DFT results

Calculations on cubic Ba2IrO6 (space group Fm-3m) (+4.5% biaxial strain in the (110) plane) with optB86b-vdW yield an average DOS within approximately ±0.2 eV of the Fermi level of 0.667 states/eV per atom.
With mBJ, we obtain for tetragonal BaCaMnO4 (space group I4mm) a magnetization M of 0.00 μ_B/atom.